Computed values

Task: estimate the r²SCAN+rVV10 result for the (0 1 0) surface plane of GaAsS₃ in Cmc2₁, orthorhombic.
Answer: VBM depth below vacuum 5.74 eV

Task: estimate the r2SCAN meta-GGA result for CaSnGeO5 in C2/c.
Answer: magnetization M 0.00 Bohr magnetons per atom

Q: What does DFT (PBEsol) give for the (112) surface of Sc2CoCuSn2 in Pmc21 (no spin)?
A: The surface formation energy is 1.31 J/m².

Task: estimate the Boltzmann equation in r²SCAN, with V's mass set to 180.9 result for LaVN₃ in P1, triclinic (temperature: 300, grain: 20, mass of: V, mass: 180.9).
Answer: relative coherence contribution to the lattice thermal conductivity at room temperature (BTE, r2SCAN, one element's mass changed) 2.30 %, Γ_4ph/Γ_total of heat-carrying phonons at room temperature (r2SCAN, BTE, mass of one element changed) 5.5 %, mean free path Λ50 at which the normalized cumulative κ_lat reaches 0.5 (r²SCAN BTE, one element's mass modified, T = 300 K) 37.5 nm, κL along a at room temperature (BTE, r2SCAN, one element's mass modified) 9.31 W/(m·K), phonon thermal conductivity along the b axis at room temperature from r²SCAN Boltzmann transport calculations with the mass of one atomic species modified 6.60 W/(m·K) and c-axis lattice thermal conductivity at room temperature from the Boltzmann transport equation in r2SCAN with the atomic mass of one element altered 6.31 W/(m·K)

Q: What does r2SCAN meta-GGA give for InGa₂Te₃ in C2/m, monoclinic?
A: The formation energy from the elements is -0.44 eV per atom.

Task: estimate the AMSET (on r²SCAN's bands) result for Ba₂OTe in P4/nmm, tetragonal.
Answer: photodiode electron mobility μn 24.5 cm²/Vs and μp in the photodiode 6.7 cm²/Vs

Task: estimate the HSE06 hybrid DFT result for GaGeO₃ in P3̄1m, trigonal (temperature: 300).
Answer: phonon thermal conductivity in the direction of highest conductivity at room temperature from HSE06 Boltzmann transport calculations 44.23 W/(m·K), direction-averaged LTC in the isotopically pure limit at room temperature (phonon BTE at the HSE06 level) 38.28 W/(m·K), HSE06-BTE ratio of four-phonon to total scattering for heat-conducting modes at room temperature 3.0 %, phonon MFP at 50% of cumulative κL at room temperature from the HSE06 Boltzmann transport equation 282.5 nm, HSE06 lattice thermal conductivity in the a direction at room temperature from the phonon BTE 44.23 W/(m·K) and HSE06 phonon thermal conductivity in the b direction at room temperature from Boltzmann transport theory 44.23 W/(m·K)

Q: What does r2SCAN meta-GGA give for Ba3Rh(CN)3 in P63/m?
A: The bulk modulus B0 is 52 GPa.